Formula & Symmetry & System & Method & r_min(Rh–S), charge state q = +2 [angstrom] & Rhodium displacement from the lattice site in the +2 charge state [angstrom] & r_min(Rh–S), charge state q = +1 [angstrom] & Rhodium displacement from the lattice site in the +1 charge state [angstrom] & r_min(Rh–S), charge state q = 0 [angstrom] & Rhodium displacement from the lattice site in the 0 charge state [angstrom] \\
\hline
wurtzite CdS & P63mc & Rh on Cd's site & DD-RSH-CAM & 2.24 & 0.09 & 2.31 & 0.03 & 2.44 & 0.01 \\